crystal & symmetry & case & theory & share of the lattice thermal conductivity that is tunnelling between modes at 300 K by the Boltzmann equation in a learned potential [%] & share of the heat-carrying phonons' scattering that is by four-phonon collisions at 300 K by the Boltzmann equation in a learned potential [%] & free path beyond which half of the heat is carried at 300 K by the Boltzmann equation in a learned potential [nm] & lattice thermal conductivity along a at 300 K by the Boltzmann equation in a learned potential [W/(m K)] & lattice thermal conductivity along b at 300 K by the Boltzmann equation in a learned potential [W/(m K)] & lattice thermal conductivity along c at 300 K by the Boltzmann equation in a learned potential [W/(m K)] \\
\hline
MgS (magnesium sulfide) & F$\bar{4}$3m & temperature: 300, grain: 20 & Boltzmann equation in PET-MAD, on a structure that the potential relaxed and DFT didn't & 0.76 & 11.5 & 70.0 & 47.43 & 47.43 & 47.43 \\
SnSeS & P4122 & temperature: 300 & Boltzmann equation in PET-MAD, on a structure that the potential relaxed and DFT didn't & 6.00 & 4.0 & 70.7 & 3.24 & 3.24 & 3.66 \\